Simulation summary

crystal & space group & case & functional & lattice constant a [Å] & lattice constant b [Å] & lattice constant c [Å] & density [g/cm³] & mean distance to the nearest neighbour [Å] & shortest distance from Ga to its first shell of neighbours [Å] \\
\hline
Ga3Al3NAs5 & Pmm2 & +1.6% biaxial strain in the (001) plane & PBE & 3.996 & 3.996 & 16.27 & 4.338 & 2.396 & 2.192 \\